a Ge dangling bond (backed by two Ge and one O) near the interface of HfO2 on Ge(001), 0.4 Å into the Ge from interface 2, the lower (001) face of Ge against HfO2, total charge +1, reaction: Ge-H + H on an anion → bare Ge + H2 / HSE06 (remark: one path at one site in one model; the bonds that change differ from those named; may include a change elsewhere in the stack; the end differs between HSE06 and r2SCAN; not checked against measurements) / energy of the final state relative to the neutral dangling bond alone, H2 in the gas and a hole at the valence edge of Ge: -0.05 eV